Computed values

formula  system  functional  remark  result
free-standing (010) slab of monoclinic (P21/c) HfO2 with 6 cation layers  each surface carrying 2 added NH3 per 26 Å²  r2SCAN+rVV10  not checked against measurements  average bond length d_avg between surface NH2 and its 2 coordinating cations 2.23 angstrom; average Bader charge of surface NH2 bonded to 2 cations -0.61 e; average M–NH3 bond length for surface NH3 coordinated to 1 cation 2.41 angstrom; mean Bader charge qB of surface NH3 ligands bound to 1 metal centre 0.06 e; average bond length of 2-fold coordinated surface O 2.02 angstrom; average q_Bader of surface O bound to 2 cations -1.28 e
free-standing (010) slab of monoclinic (P21/c) Hf0.5Zr0.5O2 with 6 cation layers  alternating Hf and Zr planes, 1 NH3 adsorbed per 27 Å² cell on each surface  r2SCAN+rVV10  not checked against measurements; sensitive to the arrangement of H  mean length of the bonds from μ_2-NH2 to cations on the lower-vacuum-level face 2.24 angstrom; average Bader charge of NH2 bonded to 2 cations on the surface with the lower vacuum level -0.58 e; mean d(M–O_2c) on the lower-E_vac face 2.03 angstrom; average Bader charge of O bonded to 2 cations at the surface with the lower vacuum level -1.27 e; mean d(M–O_3c) on the lower-E_vac face 2.15 angstrom; average Bader charge of O bonded to 3 cations at the surface with the lower vacuum level -1.33 e